Computed values

DFT (r2SCAN) run on ordered Mg₀.₇₅Zn₀.₂₅O (Pm3̄m, cubic), ε_biax = +2% in the (001) plane, all other strains zero finished: average nearest-neighbor distance = 2.109 Å, minimum distance from O to its nearest neighbors = 2.109 Å, longest O–neighbour distance in the first coordination sphere = 2.151 Å
DFT (PBEsol) run on InPdPtY (F4̄3m, cubic) finished: θ_D from the mean sound velocity = 212.8 K
PET-OMat-S (machine-learned potential) run on ordered GaP₀.₆Sb₀.₄ (I4̄m2, tetragonal) (remark: without LO-TO splitting) finished: top zone-centre optical mode = 333 1/cm
DFT (r2SCAN) run on Zr3Ti3CuSe2 (P-62m) finished: resistivity ρ at 300 K = 48.1 μΩ cm
HISS run on NbW3 (Immm), at 2 GPa finished: mean atomic volume = 16.0 Å³/atom
DFT (PBEsol) run on PdScAs (Pnma, orthorhombic) finished: bulk modulus B_0 = 137 GPa
MACE-MPA-0 (machine-learned potential) run on PdAgNi₂Ti₈ (I4/mmm, tetragonal) finished: mean atomic volume = 15.7 Å³/atom
LMBJ run on Y₂S₂Te (Immm, orthorhombic) finished: computed energy band gap = 2.34 eV
MS2 run on CGe₇ (P3m1, trigonal) finished: computed energy band gap = 0.00 eV
PET-OMat-S (machine-learned potential) run on BaNa2Mg (Fm-3m) finished: min. optical phonon freq. at Γ (imag. as negative) = 87.60 1/cm
hybrid DFT (HSE06) run on KTaO₃ (potassium tantalate) (Pm3̄m, cubic), +1.5% (110) biaxial strain finished: computed energy band gap = 3.38 eV [lab value: unstrained KTaO3 (perovskite, Pm-3m): band gap 3.5 eV (approximate)]
HSE12 run on TiO (P-62m), +3% biaxial strain in the (0001) plane (remark: without LO-TO splitting) finished: top zone-centre optical mode = 566 1/cm